Computed values

Ti4Mn2Rh4Au2Al3Ga (space group Fmm2), -1.5% uniaxial strain along [010] / PET-OMAD-S (machine-learned potential) / energy difference ΔE with respect to the unstrained lattice 2.036 meV/atom / σ_uniaxial (tensile > 0) -3.005 GPa